First-principles data

Q: What does r²SCAN+rVV10 give for the 8-formula-unit BaTiO₃ perovskite supercell with 1 Nd substituted for Ba and 1 Al for Ti (one quasirandom arrangement, vanishing stress tensor, sp. gr. R3m) (remark: not checked against measurements)?
A: The average Al–ligand bond length is 1.980 Å, the smallest nearest-neighbor distance around Al is 1.977 Å, the CN_eff(Al) is 6, the maximum displacement d_max of Al from its ideal site is 0.04 Å and the maximum displacement d_max of O from its ideal site is 0.10 Å.